According to DFT-r2SCAN, BeZnSeTe [No. 119] has a harmonic mean of the directional hole effective masses of 0.302 m₀ and a total-energy difference E − E(ordered Pmm2) of 6.511 meV per atom.

At the DFT (LDA) level, Mo2B (dimolybdenum boride) [No. 162] (at the lattice parameters of Mo2C) shows a N(E) within ~0.2 eV of E_F of 0.493 states/eV per atom.

According to SCAN, Tl5Br4I [C2/m] (remark: doubtful: it includes the strain energy of another functional's geometry) has a formation energy per atom of -0.96 eV atom⁻¹.

At the DFT-r2SCAN level, NbVO5 [Cc] (+2% uniaxial strain along [010]) shows a harmonic mean of the directional hole effective masses of 2.329 m₀, an energy relative to the unstrained structure of 1.996 meV per atom and a σ (uniaxial, tension positive) of 3.120 GPa.

At the rev-vdW-DF2 level, CdClI [No. 11] (+3.6% axial strain in the [001] direction) shows a harmonic mean of the directional hole effective masses of 0.667 m₀, an energy relative to the unstrained structure of 4.216 meV per atom and a σ (uniaxial, tension positive) of 1.194 GPa.

According to DFT-r2SCAN, the Sc-Ag-Li-Al compound ScAgLiAl [No. 216] has a Hill-averaged Poisson ratio of 0.227, a polycrystalline P-wave velocity of 5.768 km s⁻¹, a transverse sound velocity v_t of the polycrystalline aggregate of 3.428 km s⁻¹ and a Θ_D (elastic) of 441.0 K.

According to Stillinger-Weber (force field), ordered Hg0.6Zn0.4Se [No. 8] (+1% axial strain in the [100] direction) has an energy relative to the unstrained structure of 0.507 meV per atom and a σ (uniaxial, tension positive) of 0.644 GPa.

According to DFT (LDA), CdGeZn2O4 [No. 10] has a m_e* of 0.46 m₀.

According to DFT-HSE06, Sr3WO6 (tristrontium tungstate) [No. 12] has a m_e* of 0.95 m₀.

At the DFT-HSE06 level, K2Na2PoSe [P4/nmm] shows a formation energy per atom of -1.09 eV atom⁻¹.

According to DFT (LDA), pyrite-type MgSe2 [No. 205] (remark: doubtful) has a harmonic mean of the directional hole effective masses of 0.614 m₀.

According to PET-OMat-S (machine-learned potential), the Mn-Fe-Co-Pt compound MnFe8Co3Pt4 [No. 99] has an atomic volume of 12.7 Å³/atom.

At the SevenNet-l3i5 (machine-learned potential) level, the scandium nickel telluride Sc7Ni2Te2 [No. 44] (+3% strain along the [100] axis, no transverse cell relaxation) shows an energy relative to the unstrained structure of 5.422 meV per atom and a σ (uniaxial, tension positive) of 2.638 GPa.

According to DFT-PBEsol, Li2GeS3 (lithium metathiogermanate) [No. 44] has an atomic volume of 20.1 Å³/atom.

According to DFT-PBEsol, the scandium silver selenide ScAgSe2 [No. 113] has a formation energy per atom of -1.08 eV atom⁻¹.

At the SCAN+rVV10 level, the thallium titanium oxide Tl2Ti2O7 [No. 12] shows a calculated min. direct gap of 2.192 eV.